formula; system; method; remark; result
bare α-Al2O3(0001) slab; ordered monolayer of the carboxylic acid C5H10O2 (R-COOH → RCOO* + H*, R = butyl, H* on a surface anion), 1-molecule cell, 2.56 molecules/nm²; r²SCAN+rVV10 on rev-vdW-DF2 geometries; "this kind of calculation missed its lab check; such changes were mostly too negative"; change in work function after coating, taken as the vacuum-level step with band bending neglected -0.97 eV
bare (111)-oriented copper surface; ordered monolayer of the phosphonic acid C11H26NO3P (R-PO(OH)2 → RPO3H* + ½ H2, R = 11-aminoundecyl), 2-molecule cell, 5.21 molecules/nm²; BEEF-vdW on rev-vdW-DF2 geometries; "this kind of calculation missed its lab check; such changes were mostly too negative"; ΔΦ -0.76 eV
clean monoclinic HfO2(-111); ordered monolayer of the phosphonic acid C6H6F9O3P (R-PO(OH)2 → RPO3H* + H*, R = 1H,1H,2H,2H-perfluorohexyl, H* on a surface anion), 1-molecule cell, 2.29 molecules/nm²; r²SCAN+rVV10 on rev-vdW-DF2 geometries; "this kind of calculation missed its lab check; such changes were mostly too negative; protons moved, so the layer isn't quite the equation's product"; change in work function after coating, taken as the vacuum-level step with band bending neglected 0.05 eV
bare (110)-oriented tungsten surface; ordered monolayer of the thiol C2H6S (R-SH → RS* + ½ H2, R = ethyl), 1-molecule cell, 3.54 molecules/nm²; BEEF-vdW on rev-vdW-DF2 geometries; "this kind of calculation missed its lab check; such changes were mostly too negative"; ΔΦ -1.76 eV
bare (110)-oriented molybdenum surface; ordered monolayer of the phosphonic acid C6H6F9O3P (R-PO(OH)2 → RPO3H* + ½ H2, R = 1H,1H,2H,2H-perfluorohexyl), 1-molecule cell, 3.58 molecules/nm²; optB88-vdW on rev-vdW-DF2 geometries; "this kind of calculation missed its lab check; such changes were mostly too negative; noisy by about 0.05 eV"; ΔΦ -0.15 eV